Crystal & Symmetry & Case & Method & Surface energy σ [J m⁻²] \\
\hline
Ba$_2$Zr$_6$O$_{13}$(001) surface & #12 & Zr termination above O and O & r2SCAN & 1.48 \\
perovskite-type YRh$_3$B(110) surface & - & a half-occupied layer of Rh termination above YRhB & r2SCAN & 2.22 \\
TiVP(100) surface & #62 & a half-occupied layer of P termination above V & r2SCAN & 2.60 \\
BaMo3O10 & P21/c & (100) surface, ending in 2 O over O & r2SCAN & 0.22 \\
barium tetraborate(100) surface & #62 & 2 O termination above 2 B & r2SCAN & 0.87 \\
Ca$_3$NiAg(100) surface & #11 & Ag termination above Ca & r2SCAN & 0.62 \\
hexagonal erbium(III) hydride(0001) surface & - & 3 H termination above H & r2SCAN & 0.62 \\
maricite-type AgMgVO$_4$(110) surface & - & O termination above O & r2SCAN & 0.74 \\
SrBiS2F & P4/nmm & (112) surface, ending in SrS over Bi & r²SCAN+rVV10 & 0.57 \\
Hf$_2$Ta$_2$C$_3$(001) surface & #12 & Ta termination above C & r2SCAN & 2.52 \\
Ta$_2$Ge(210) surface & #62 & Ge termination above Ta & r2SCAN & 2.09 \\
K$_2$MgCl$_4$(001) surface & #139 & Cl termination above K & r²SCAN+rVV10 & 0.20 \\